Computed values

- MgPd8 (I4/mmm), (100) surface, 8.2 Å film: SCAN+rVV10 DOS within ~0.2 eV of E_F 1.373 states/eV per atom
- CaAl2O4 (P21/m), Ta substituting for Ca, 1 in 4: DFT (PBEsol) substitution energy E_sub 7.17 eV
- SrYCr2O8 (I-4m2, tetragonal), neutral V_{O} defect (site 1 of 2), 36-atom simulation cell, with respect to the elemental phases: r2SCAN meta-GGA (remark: doubtful: it includes the strain energy of another functional's geometry) ΔE_f 3.94 eV
- TiV2C2 (Immm, orthorhombic): MACE-MPA-0 (machine-learned potential) volume per atom 11.1 Å3/atom
- Fe2Co3 (0001) surface (R-3m, rhombohedral), 12.1-Å-thick slab: HSE06 hybrid DFT calculated bandgap 0.00 eV
- AgIn2AsSe2 (100) surface (I-4m2, tetragonal), 8.5-Å-thick slab: r2SCAN meta-GGA ionization potential (IP) 4.70 eV
- HfSeTe, sheet: TASK CBM depth below vacuum 4.38 eV
- Rh3NiGa2 (110) surface (P4/mmm, tetragonal), 8.4-Å-thick slab: PET-OMat-S (machine-learned potential) surface energy σ 1.44 J/m^2
- Ta3TiVC5 (I4mm, tetragonal), neutral v_{C} defect (next to 5 Ta and 1 Ti), 50-atom simulation cell, with respect to the elemental phases: HSE06 hybrid DFT (remark: doubtful: it includes the strain energy of another functional's geometry) ΔE_f 0.33 eV
- YNiZnSi2 (I-4m2), (100) surface, 5.9 Å film: r2SCAN meta-GGA DOS within ~0.2 eV of E_F 0.539 states/eV per atom
- V4Cr3Ru (Pmmm, orthorhombic): SevenNet-l3i5 (machine-learned potential) ΔE_f -0.17 eV/atom
- Zn2AgF5 (Cmcm, orthorhombic): PET-MAD-S 1.6 (machine-learned potential) bulk modulus B 69 GPa
- Ca2Pd4Ga3Sb (P-4m2, tetragonal), neutral V_{Ga} defect (4-fold site), supercell size: 30 atoms: rev-vdW-DF2 DOS within ~0.4 eV of E_F 0.483 states/eV per atom
- ordered In0.5Ga0.5S0.75Se0.25 (R3m, rhombohedral): DFT-LDA calculated widest band gap in the vicinity of the Fermi level 0.593 eV, calculated energy gap between occupied and unoccupied states 0.593 eV
- Mg3Hf2TiN6 (C2/m): r2SCAN meta-GGA electron effective mass m* 0.46 m_e
- Ba2AuN (R-3m, rhombohedral): r2SCAN meta-GGA ΔE_f -0.68 eV/atom